Calculated properties

Al4MgO8Zn (F-43m, No. 216), (001) plane strained biaxially by +2.25% | SevenNet-l3i5 (machine-learned potential) | energy relative to the unstrained structure: 7.172 meV atom⁻¹ | average in-plane stress (σxx + σyy)/2 (tensile > 0): 5.126 GPa
GeN8Si2Sn3 (Pm, No. 6), (100) plane strained biaxially by +1.5% | PBE | energy relative to the unstrained structure: 3.757 meV atom⁻¹ | average in-plane stress (σxx + σyy)/2 (tensile > 0): 3.039 GPa
CdSSeSn (Pm, No. 6) | LDA (remark: doubtful: it includes the strain energy of another functional's geometry) | ΔHf: -0.5 eV/atom
matlockite (ClFPb) (P4/nmm, No. 129) | PBE (remark: without LO-TO splitting) | highest optical phonon frequency at Γ: 276 cm⁻¹
Na2Pb2Cl3I3 (P-4m2), at 2 GPa | PBEsol+D3(BJ) | harmonic mean of the directional hole effective masses: 0.510 m_0
BaAl2ZrO6 (P4/mmm) | SevenNet-l3i5 (machine-learned potential) | softest optical mode frequency at q = 0 (negative if unstable): -218.9 cm⁻¹
Mo5W (C2/m, No. 12), (100) plane strained biaxially by +2% | MACE-MPA-0 (machine-learned potential) | energy relative to the unstrained structure: 15.98 meV atom⁻¹ | average in-plane stress (σxx + σyy)/2 (tensile > 0): 7.846 GPa
HfZr (P-6m2) | PBE | N(E) within ~0.2 eV of EF: 0.891 states/eV per atom | ⟨vF⟩: 3.087 10⁵ m/s
Fe5Co2MnNi2 (P4/mmm) | PBEsol | net magnetic moment μ: 1.9 μB/atom
GeIrMoSi (Pmm2, No. 25) | r²SCAN | volume: 14 Å^3/atom
InBN2 (P-6m2) | rev-vdW-DF2 (remark: without LO-TO splitting) | highest optical phonon frequency at Γ: 875 cm⁻¹
GePbSn2 (Pmm2, No. 25), applied [010]–[001] shear of +2.4% | r²SCAN | theoretical bandgap energy: 0.0 eV